Computed values

Formula  Case  Method  Remark  Segregation energy from the film's middle (negative if favorable) [eV per Sc]
freestanding HfO2 membrane with (101) faces and 6 cation layers, derived from the tetragonal P42/nmc polymorph  indexed with a = 3.6 Å, b = 3.6 Å, c = 5.2 Å, no adsorbates, Sc-doped in the first cation layer, 2 Sc on Hf sites and 1 O vacancy per 45 Å² cell  PBEsol on r2SCAN+rVV10 geometries  the same calculation in r2SCAN+rVV10 missed its lab check; includes the doped film's leaving its phase; includes the doped film's leaving its phase with the dopants in the middle  -0.345